First-principles data

r²SCAN predicts that In2Ga2AlAs3Sb2 (Cm) has an average volume per atom of 27 Å³ per atom. HSEsol predicts that the (11-20) facet of Nb2GaN (niobium gallium nitride) (P63/mmc) (7.8 Å film) has a calculated bandgap of 0.0 eV.